First-principles data

DFT (r2SCAN) run on beta-Ga2O3 (space group C2/m), C on O's site next to a vacancy of O, on the O site with 4 Ga neighbours at a mean 2.01 Å and the O site with 3 Ga neighbours at a mean 1.87 Å, net spin 1 μB at charge +3 and 0 μB at charge +2 (remark: one charge is never the lowest (negative U); the pair isn't bound at some charges; such values missed their lab check) finished: ħΩ (charge +3, +3/+2 configuration coordinate) = 33 meV, relaxation energy in charge state +2, from the equilibrium geometry of charge state +3 = 1.18 eV, HR factor, q = +2, starting at the q = +3 geometry = 28, ħΩ (charge +2, +3/+2 configuration coordinate) = 37 meV, full width at half maximum of the emission band at 0 K for electron capture at charge +3 = 0.55 eV
hybrid DFT (HSE06) run on gallium antimonide (GaSb), Ga antisite on the Sb site, spin state with total moment 1 μB for defect charge -1 and 0 μB for defect charge -2 (remark: depends on the cell's size; such values missed their lab check) finished: ħΩ (charge -1, -1/-2 configuration coordinate) = 11 meV, relaxation energy in charge state -2, from the equilibrium geometry of charge state -1 = 0.08 eV, HR factor, q = -2, starting at the q = -1 geometry = 5.2, ħΩ (charge -2, -1/-2 configuration coordinate) = 15 meV, full width at half maximum of the emission band at 0 K for electron capture at charge -1 = 0.09 eV
DFT (r2SCAN) run on theta-aluminum oxide (space group No. 12), missing Al atom, 4-fold O-coordinated Al site, mean distance 1.77 Å, total magnetic moment 2 μB for q = -1 and 1 μB for q = -2, metastable configuration for q = -1 (remark: such values missed their lab check) finished: ħΩ (charge -1, -1/-2 configuration coordinate) = 47 meV, relaxation energy in charge state -2, from the equilibrium geometry of charge state -1 = 0.90 eV, HR factor, q = -2, starting at the q = -1 geometry = 11, ħΩ (charge -2, -1/-2 configuration coordinate) = 67 meV, full width at half maximum of the emission band at 0 K for electron capture at charge -1 = 0.61 eV
hybrid DFT (HSE06) run on β-Si3N4 (space group P63/m), C on Si's site next to Hf on Si's site, net spin 1 μB at charge +1 and 0 μB at charge 0, in a metastable form at charge +1 (remark: such values missed their lab check) finished: ħΩ (charge +1, +1/0 configuration coordinate) = 31 meV, relaxation energy in charge state 0, from the equilibrium geometry of charge state +1 = 0.91 eV, HR factor, q = 0, starting at the q = +1 geometry = 22, ħΩ (charge 0, +1/0 configuration coordinate) = 35 meV, full width at half maximum of the emission band at 0 K for electron capture at charge +1 = 0.54 eV
hybrid DFT (HSE06) run on gallium(III) arsenide (GaAs), missing As atom neighboring a substitutional N impurity at the As site, total magnetic moment 1 μB for q = 0 and 0 μB for q = -1, metastable configuration at q = 0 (remark: one charge is never the lowest (negative U); one vibration describes it poorly; such values missed their lab check) finished: ħΩ (charge 0, 0/-1 configuration coordinate) = 10 meV, HR factor, q = -1, starting at the q = 0 geometry = 45, ħΩ (charge -1, 0/-1 configuration coordinate) = 13 meV
DD-r2SCAN run on gallium(III) phosphide (GaP), missing P atom, spin state with total moment 1 μB for defect charge +2 and 0 μB for defect charge +1 (remark: one charge is never the lowest (negative U); such values missed their lab check) finished: ħΩ (charge +2, +2/+1 configuration coordinate) = 10 meV, relaxation energy in charge state +1, from the equilibrium geometry of charge state +2 = 0.55 eV, HR factor, q = +1, starting at the q = +2 geometry = 48, ħΩ (charge +1, +2/+1 configuration coordinate) = 11 meV, full width at half maximum of the emission band at 0 K for electron capture at charge +2 = 0.16 eV
DFT (r2SCAN) run on monoclinic IGZO (InGaZnO₄) (space group No. 10), substitutional Li impurity at the Zn site neighboring a substitutional Li impurity at the Zn site, no cation disorder, net spin moment 0 μB in charge state 0 and 1 μB in charge state -1, charge state -1 being a metastable configuration (remark: one vibration describes it poorly; less sure for a partly filled level; one charge would lose its carrier to a band; such values missed their lab check) finished: ħΩ (charge 0, 0/-1 configuration coordinate) = 69 meV, ħΩ (charge -1, 0/-1 configuration coordinate) = 41 meV
hybrid DFT (HSE06) run on rutile GeO2 (space group P42/mnm), Zn on Ge's site, net spin 3 μB at charge +1 and 2 μB at charge 0 (remark: such values missed their lab check) finished: ħΩ (charge +1, +1/0 configuration coordinate) = 49 meV, relaxation energy in charge state 0, from the equilibrium geometry of charge state +1 = 0.71 eV, HR factor, q = 0, starting at the q = +1 geometry = 11, ħΩ (charge 0, +1/0 configuration coordinate) = 54 meV, full width at half maximum of the emission band at 0 K for electron capture at charge +1 = 0.53 eV